First-principles data

crystal & space group & case & functional & result \\
\hline
Ni6Si2Ge & P-6 & at 20 GPa & PBE & electronic DOS in a window of about ±0.2 eV centered on the Fermi energy 0.387 states/eV per atom \\
Bi$_3$Se$_4$Br & C2/m & - & SevenNet-l3i5+D3(BJ) (machine-learned potential) & volume 28.2 Å3/atom \\
Sn$_3$PtS$_8$ & R$\bar{3}$m & ε$_{biax}$ = +1.6% in the (0001) plane, all other strains zero & PBEsol & lowest optical phonon frequency at Γ (imaginary shown as negative) 65.29 cm-1 \\
TaMoRe2 & P2/m & - & PBE & calculated E$_{gap}$ 0.00 eV \\